Computed values

With r2SCAN on HSE06 geometries, we obtain for a defect pair of S at the N position and the B vacancy in boron nitride [F-43m] (charge -1, spin 1/2, about C3v symmetry, nucleus: B with 4 N at 1.49 to 1.58 Å, 2.83 Å from the atom with the most spin, mean of 6 alike) (remark: in a test radical the isotropic part was over 25% off the all-electron value) a ¹¹B Fermi contact term A_iso of -5.81 MHz and a ¹¹B anisotropic hyperfine constant b (A∥ = a + 2b) of 0.91 MHz.